Simulation summary

crystal & symmetry & system & method & average volume per atom [Å³/atom] \\
\hline
ordered Sc$_{0.25}$Al$_{0.75}$N & R3m & (11$\bar{2}$0)-plane biaxial strain: -0.75% & HSE06 hybrid DFT & 11 \\
IrPt$_5$ & C2/m & pressure: 8 GPa & r2SCAN meta-GGA & 15 \\
Ga$_2$AlAs$_3$ & Cm & - & MACE-MPA-0 (machine-learned potential) & 24 \\
α-KrF2 & I4/mmm & at 4 GPa & r2SCAN+rVV10 & 15 \\